Simulation summary

Crystal, Symmetry, Case, Theory, Result
Na3Ca2BiO6, Fddd, "(001) surface, 14.9 Å film", DFT-HSE06, computed smallest direct gap 3.139 eV
Cd7S3Se2Te2, "Imm2, #44", -, HSE03, computed widest gap near the Fermi level 1.080 eV; computed gap between filled and empty levels 1.080 eV